Calculated properties

compound & symmetry & system & theory & remark & result \\
\hline
an adatom of Mo on free-standing monolayer h-BN & - & - & dielectric-dependent range-separated hybrid r2SCAN & the electrons may not be bound; such values missed their lab check & trap level E$_{t}$ − E$_{v}$ (1-/0) 7.07 eV; ε(0/-1) vs. vacuum -0.78 eV \\
substitutional F at one Se site next to a vacant Se site in the same Se plane of freestanding single-layer 2H-WSe$_{2}$ & - & - & dielectric-dependent range-separated hybrid r2SCAN & such values missed their lab check & trap level E$_{t}$ − E$_{v}$ (2-/1-) 2.77 eV; trap depth E$_{c}$ − E$_{t}$ (2-/1-) -0.19 eV; ε(-1/-2) vs. vacuum -3.00 eV \\
β-gallium sesquioxide & - & Ni on the Ga site, Ga site with O coordination number 6 and average bond distance 2.00 Å, supercell moment 0 μB for charge +1, 1 μB for charge 0 & DFT-HSE06 & - & trap level E$_{t}$ − E$_{v}$ (0/1+) 1.04 eV; trap depth E$_{c}$ − E$_{t}$ (0/1+) 3.17 eV \\
α-diantimony tritelluride & - & P interstitial & DD-RSH-CAM + a hydrogenic model with r2SCAN's band mass & an unsure finite-size correction; a lower state may be missing; spin-orbit coupling matters here, and is left out; this method missed its lab check & trap level E$_{t}$ − E$_{v}$ (1-/0) 0.00 eV; trap depth E$_{c}$ − E$_{t}$ (1-/0) 0.28 eV \\
adsorbed Al atom (Al_ad) on free-standing monolayer 1T-ZrS$_{2}$ & - & - & rev-vdW-DF2 & such values missed their lab check & trap level E$_{t}$ − E$_{v}$ (1+/2+) 0.31 eV; trap depth E$_{c}$ − E$_{t}$ (1+/2+) 0.83 eV; ε(+2/+1) vs. vacuum -6.28 eV \\
Sb-for-S substitution in a freestanding 1T-phase HfS$_{2}$ monolayer & - & - & DFT-HSE06 & such values missed their lab check & trap level E$_{t}$ − E$_{v}$ (1+/2+) 0.73 eV; trap depth E$_{c}$ − E$_{t}$ (1+/2+) 1.45 eV; ε(+2/+1) vs. vacuum -6.33 eV; trap level E$_{t}$ − E$_{v}$ (0/1+) 1.17 eV; trap depth E$_{c}$ − E$_{t}$ (0/1+) 1.01 eV; ε(+1/0) vs. vacuum -5.88 eV \\
Zn on W's site in free-standing monolayer 2H-WS2 & - & - & r2SCAN+rVV10 + spin-orbit coupling & such values missed their lab check & trap level E$_{t}$ − E$_{v}$ (0/1+) -0.08 eV; trap depth E$_{c}$ − E$_{t}$ (0/1+) 1.79 eV; ε(+1/0) vs. vacuum -5.80 eV; trap level E$_{t}$ − E$_{v}$ (1-/0) 0.89 eV; trap depth E$_{c}$ − E$_{t}$ (1-/0) 0.82 eV; ε(0/-1) vs. vacuum -4.83 eV \\
hexagonal lanthanum sesquioxide & P$\bar{3}$m1, trigonal & oxygen–lanthanum divacancy, lowest-energy configuration for each charge state & DFT-HSE06 & the pair may not be bound; its two charges lie on unlike sites or axes; not checked against measurements & trap level E$_{t}$ − E$_{v}$ (3-/2-) 4.99 eV; pressure coefficient of the energy separation from the VBM up to the (-2/-3) level 57 meV/GPa; pressure coefficient of the depth of the (-2/-3) charge transition level below the conduction band edge -52 meV/GPa \\